Calculated properties

- MgZn2S2Se [I-4m2], +0.75% shear strain between [110] and [001]: PET-MAD-S 1.6 (machine-learned potential) isotropic average of the lattice thermal conductivity tensor at 300 K 13.48 W m-1 K-1, 300 K lattice thermal conductivity (LTC) transverse to the c axis 14.79 W m-1 K-1, orientation-averaged phonon thermal conductivity at 300 K for isotopically pure material 14.01 W m-1 K-1
- InSc2LuN4 [Pmmm, no. 47]: PET-OMat-S (machine-learned potential) B0 182 GPa